First-principles data

DFT (r2SCAN) run on Ca2CuAu3Zn4 (P-4m2) finished: Cu quadrupolar coupling constant CQ (absolute value) = 7.88 MHz, highest nuclear quadrupole resonance frequency of copper = 3.94 MHz
r2SCAN+rVV10 run on Li2YNpTe4 (P2/m, No. 10) finished: magnetic moment = 0.00 μB per atom
r2SCAN+rVV10 run on Mg2Al2Se5 (P-3m1, No. 164) finished: n-type DOS effective mass = 0.23 mₑ, 300 K effective density of conduction-band states NC = 2.7e+18 per cm³, ΔE to next CB = 0.30 eV, hole effective mass = 1.8 mₑ, hole DOS mass mdh = 4.2 mₑ, valence band effective density of states Nv at 300 K = 2.2e+20 per cm³
r2SCAN+rVV10 run on Y3Se2S2 (C2/m, No. 12) finished: reflectivity (450 nm) = 19 %, reflectivity (550 nm) = 12 %, reflectivity (633 nm) = 9 %, reflectivity (650 nm) = 9 %
r2SCAN+rVV10 run on Sn4SBr6 (C2/m, No. 12) finished: 5s orbital population per Sn atom (occupied states) = 1.9, centre of gravity of the occupied Sn 5s states with respect to the top of the valence band = -5.26 eV, 5p orbital population per Sn atom (occupied states) = 1.5, 3p orbital population per S atom (occupied states) = 4.6, centre of gravity of the occupied S 3p states with respect to the top of the valence band = -3.03 eV, 4p orbital population per Br atom (occupied states) = 5.4
DFT (r2SCAN) run on Hf2Nb3Ru (P63/mmc, No. 194) finished: bulk modulus = 173 GPa
DFT (r2SCAN) run on TiNiSi-type HoPdAl finished: interband ε2 at 0.5 eV = 46, interband ε2 at 0.75 eV = 36, interband ε2 at 1 eV = 37, interband ε2 at 1.25 eV = 36, interband ε2 at 1.5 eV = 30, interband ε2 at 2 eV = 18
r2SCAN+rVV10 run on Sr3Te2S (P-3m1) finished: mh (∥ ab) = 0.57 mₑ, hole mass parallel to the c-axis = 1.2 mₑ
DFT (r2SCAN) run on Mn2Pd5As (Pbam) finished: 3d orbital population per Mn atom (occupied states) = 5.4, occupied Mn 3d band centre relative to EF = -3.45 eV, 4d orbital population per Pd atom (occupied states) = 9.3, occupied Pd 4d band centre relative to EF = -3.35 eV, 4s orbital population per As atom (occupied states) = 1.7, occupied As 4s band centre relative to EF = -12.03 eV
DFT (r2SCAN) run on La6Ir3Pd (P21/m, No. 11) finished: 4d orbital population per Pd atom (occupied states) = 9.3, occupied Pd 4d band centre relative to EF = -3.08 eV
r2SCAN+U run on CuPt2RhO6 (Cmmm, No. 65) finished: colour parameter L* = 63, redness (a*) = 1, b* value = -8, C* value in CIELAB color space = 8
DFT (r2SCAN) run on ScPtGaGe (Cmc21, No. 36) finished: real part ε1 of the complex permittivity for 633 nm light = 3.6, imaginary part of the relative permittivity at 633 nm = 21
r2SCAN shifted to the HSE06 gap run on K2Pt(CN)4Cl2 (P21/c, No. 14) finished: nc(589 nm) = 1.71, refractive index at 589 nm normal to the bc plane = 1.76, b-axis refractive index at 589 nm = 1.80
DFT (r2SCAN) run on Ba2Pt4Ga3Sb (P-4m2) finished: bare intraband plasma frequency ħω_p = 3.98 eV, lowest bare plasma energy over all polarisations = 2.19 eV, lowest plasmon frequency = 12.11 eV, −ε′/ε″ (633 nm) = 0.57, absorptance averaged over the solar spectrum in the opaque limit = 38 %, light transmittance τv of a 10 nm layer = 31 %
DFT (r2SCAN) run on Bi3ScO6 (R-3, No. 148) finished: valence-band separation Ev1 − Ev2 = 0.16 eV
r2SCAN+rVV10 run on 2H-VTe2 (P63/mmc) finished: N(EF) with SOC = 0.36 per eV per atom